Computed values

hybrid DFT (HSE06) run on TiRu4Pt (space group F-43m, #216), at the lattice parameters of TiCo4Pt finished: average DOS within approximately ±0.2 eV of the Fermi level = 0.705 states/eV per atom
hybrid DFT (HSE06) run on BaCaGeBi (space group Pmmm, #47) finished: average DOS within approximately ±0.2 eV of the Fermi level = 0.405 states/eV per atom, Fermi-surface average of vF = 8.669 10⁵ m/s
hybrid DFT (HSE06) run on PdAu2In (space group P4/mmm, #123) finished: average DOS within approximately ±0.2 eV of the Fermi level = 0.320 states/eV per atom, Fermi-surface average of vF = 9.964 10⁵ m/s
DFT (r2SCAN) run on ZrNbAlC (space group P-3m1) finished: average DOS within approximately ±0.2 eV of the Fermi level = 0.328 states/eV per atom, total energy with respect to the P63mc structure = 25.41 meV per atom